Computed values

Compound & Case & Theory & Remark & Result \\
\hline
amorphous SiO2 with 4.1 OH per nm² & etch step (*O)2SiF(OH) + HF(g) → (*O)SiF2(OH) + *OH (HF breaking the Si-O back bond), at a site where one Si atom starts bonded to F at 1.59, O at 1.59, O at 1.61, O at 1.63 Å, 1.45 nm² cell & r²SCAN+rVV10 & one patch of a glass that a learned potential made; one site of one small amorphous model; the reference surface relaxed to a lower form; the surface is metastable, as it has a lower form & length of the new Si-F bond in the product 1.58 Å; length of the new O-H bond in the product 0.96 Å \\
Si(100)-(2×1) slab fully H-capped at the dimers, one H per dimer atom & etch step (*Si)2(*SiH)SiF + HF(g) + H2O(g) → (*Si)2SiF2 + *SiH2 + H2O(g) (HF breaking the Si-Si dimer bond, with H2O as the proton's relay), cell area 1.18 nm² & r²SCAN+rVV10 & - & length of the new Si-F bond in the product 1.60 Å; length of the new Si-H bond in the product 1.48 Å \\